Computed values

Ti-Co-Al compound TiCo2Al (space group P4/mmm), (110) slab, film thickness 6.2 Å / LDA (remark: doubtful) / density of states within about 0.2 eV of the Fermi energy 0.577 states/eV per atom
fct PtFe, (110) slab, film thickness 3.8 Å / GGA-PBEsol / mean nearest-neighbour (NN) spacing 2.551 Å / film thickness measured between the outermost atomic centers 1.864 Å / shortest interatomic distance d_min 2.536 Å
calcium silver phosphide (CaAgP) (space group P-62m), Zn_Ag center, sublattice concentration 1/9 / GGA-PBEsol / lattice parameter along the a axis 6.899 Å / lattice constant c 4.169 Å / ⟨d⟩ from the doped site to its 12 NNs 2.971 Å / relative change in volume per atom -0.192 %
platinum palladium silicide (Pt3PdSi4) (space group Pm) / vdW-DF / density of states within about 0.4 eV of the Fermi energy 0.255 states/eV per atom
platinum nickel silicide (PtNiSi2) (space group Pmn2_1), Co_Ni center, sublattice concentration 1/8 / LDA / density of states within about 0.4 eV of the Fermi energy 0.265 states/eV per atom
Ba-Cu compound BaCu (space group P6_3/mmc) / GGA-PBE / volume per atom 36.1 Å³/atom
sodium manganese tantalum oxide (Na2MnTa3O8) (space group R3m) / GGA-PBE (remark: doubtful: it includes the strain energy of another functional's geometry) / heat of formation -2.28 eV per atom
SnCuO2 (space group P4mm), sheet, 3 layers / PBE+D3(BJ) (remark: doubtful: the k-mesh, or the interpolation on it, may be too coarse) / vacuum work function 5.12 eV
ZrTiSi2 (space group Pmn21) / PET-OMAD-S (machine-learned potential) / bulk modulus B 142 GPa
W3O8 (space group Cmmm) / r²SCAN (remark: doubtful: it includes the strain energy of another functional's geometry) / heat of formation -2.19 eV per atom [experiment: W3O8 (monoclinic): formation enthalpy = -2274 kJ/mol (298 K)]
Td-tungsten ditelluride, nanosheet, 1 ML / LDA (remark: doubtful: it includes the strain energy of another functional's geometry) / heat of formation -0.07 eV per atom
YPtBi (yttrium platinum bismuthide) (space group F-43m), Co_Pt center, sublattice concentration 1/8 / GGA-PBEsol (remark: doubtful) / ΔE_sub 1.80 eV